Calculated properties

Q: What does GGA-PBEsol give for a neutral zinc-site vacancy (V(Zn)) in La2RuZn3 in R-3m (24-atom cell, from the pure elements)?
A: The E_form is 1.4 eV.

Task: estimate the HSE result for the neutral hydrogen self-interstitial (H(i)) in ScCoH3 in Cmcm (40-atom cell, from the pure elements) (remark: doubtful: it includes the strain energy of another functional's geometry).
Answer: E_form -2.7 eV

Task: estimate the GGA-PBEsol result for a neutral Cl vacancy (site 1 of 2) in KLaIn2Cl6 in R3 (30-atom cell, from the pure elements).
Answer: E_form 3.9 eV

Task: estimate the r²SCAN result for a neutral copper-on-silver antisite defect (Cu(Ag)) in AgCu2 in Fd-3m (48-atom cell, Cu-rich).
Answer: E_form 0.6 eV

Task: estimate the MACE-MPA-0+D3(BJ) (machine-learned potential) result for a neutral aluminum-site vacancy (V(Al)) (site 7 of 7) in InAl7P5As3 in Cm (32-atom cell, from the pure elements) (remark: doubtful: the cell, or its vacuum, may be too small for this result).
Answer: E_form 3.8 eV

Task: estimate the optPBE-vdW result for a neutral nitrogen-site vacancy (V(N)) (site 5 of 8) in In3Al5N8 in Cm (48-atom cell, from the pure elements) (remark: doubtful: it includes the strain energy of another functional's geometry).
Answer: E_form 1.9 eV

Q: What does r²SCAN give for a neutral titanium-on-zirconium antisite defect (Ti(Zr)) (site 1 of 2) in a sheet of Zr2TiPdTe8 (36-atom cell, from the pure elements)?
A: The E_form is 0.8 eV.

Q: What does r2SCAN+D3(BJ) give for a neutral Pt vacancy in Pt3Cu5 in R-3m (32-atom cell, Cu-rich)?
A: The E_form is 1.7 eV.

Q: What does GGA-PBEsol give for a neutral aluminum-site vacancy (V(Al)) (site 2 of 6) in Al6P2As3Sb in Pmm2 (24-atom cell, from the pure elements)?
A: The E_form is 4.4 eV.

Task: estimate the GGA-PBEsol result for a neutral barium-site vacancy (V(Ba)) in BaSnO3 in R-3 (40-atom cell, from the pure elements).
Answer: E_form 7.8 eV

Q: What does GGA-PBEsol give for a neutral sulfur-site vacancy (V(S)) (site 3 of 8) in MgCd4Zn3S8 in Pm (32-atom cell, from the pure elements)?
A: The E_form is 3.3 eV.

Task: estimate the r²SCAN result for a neutral antimony-on-arsenic antisite defect (Sb(As)) in In4AsSb3 in P-1 (32-atom cell, from the pure elements).
Answer: E_form 0.2 eV